Calculated properties

tetragonal SrTiO3 in I4/mcm, vacancy of Sr next to interstitial H, charge -1, Cs symmetry, local vibrational mode: the highest of 2, mainly a stretch of O-H | DFT-r2SCAN (remark: the perfect host has unstable modes in r2SCAN) | 1D anharmonic fundamental frequency along this mode: 3565 cm-1 | anharmonic first-overtone frequency: 6975 cm-1 | anharmonic fundamental ν01 after H → D isotopic substitution: 2624 cm-1 | anharmonicity-corrected H/D isotopic wavenumber ratio: 1.359 | (ν_anh − ν_harm)/ν_harm: -4.1 %